Calculated properties

A Ga atom (bonded to 4 O; 3.77 Å from the defect) at an O vacancy holding one H (charge +1; as H on metal; the missing O was bonded to 3 Ga; nearest metals Ga at 1.7 Å, Ga at 1.9 Å, Ga at 2.5 Å, Ga at 3.1 Å and Ga at 3.5 Å) in amorphous Ga2O3 was studied in r2SCAN (remark: such values missed their lab check; a learned potential made the glass), where its C_Q(⁷¹Ga) equals -5.3 MHz and its quadrupole asymmetry parameter η equals 0.70. A Ga atom (bonded to 4 O; 3.60 Å from the defect) at an O vacancy holding two H (charge 0; as two H on metals; the missing O was bonded to 2 In, 1 Ga and 1 Zn; nearest metals In at 1.8 Å, Ga at 2.1 Å, Zn at 2.4 Å, In at 2.4 Å and In at 3.4 Å) in non-crystalline In–Ga–Zn oxide with [In]:[Ga]:[Zn] = 2:3:1 was studied in r2SCAN (remark: such values missed their lab check; a learned potential made the glass), where its C_Q(⁷¹Ga) equals -8.2 MHz and its quadrupole asymmetry parameter η equals 0.17. Within r2SCAN, a Ga atom (bonded to 4 O; 3.50 Å from the defect) at an O vacancy (charge 0; the missing O was bonded to 3 In and 1 Ga; nearest metals In at 1.5 Å, In at 2.1 Å, Ga at 2.5 Å, In at 2.8 Å and Ga at 3.5 Å) in a-InGaZnO4 (remark: such values missed their lab check; a learned potential made the glass) is found to have a C_Q(⁷¹Ga) of -8.6 MHz and a quadrupole asymmetry parameter η of 0.68. Within HSE06 on r2SCAN geometries, a Ga atom (bonded to 4 O; 3.34 Å from the defect) at interstitial H (charge +1; as a hydroxyl; nearest metals Ga at 2.5 Å, Ga at 2.5 Å, Ga at 2.7 Å, Ga at 3.3 Å and Ga at 3.5 Å) in amorphous In-Ga oxide (In:Ga = 1:2) (remark: such values missed their lab check; a learned potential made the glass) is found to have a C_Q(⁷¹Ga) of 30.3 MHz.